rev-vdW-DF2 gives Al(CH3CH(CH2)CH3)2Cl adsorbed on Al-terminated Al3Ti(110) (remark: some starts fell apart, so it may be short-lived) an Al–Cl bond length in the adsorbate of 2.44 Å.
rev-vdW-DF2 gives Al(CH3)3Cl adsorbed on the Al/Ir termination of IrAl(110) an Al–Cl bond length in the adsorbate of 2.42 Å.
rev-vdW-DF2 gives Al(C2H5)Cl adsorbed on the Al/Ni termination of NiAl(110) an Al–Cl bond length in the adsorbate of 2.28 Å.
rev-vdW-DF2 gives Al(C2H5)Cl on Al-terminated RuAl(100) an Al–Cl bond length in the adsorbate of 2.31 Å.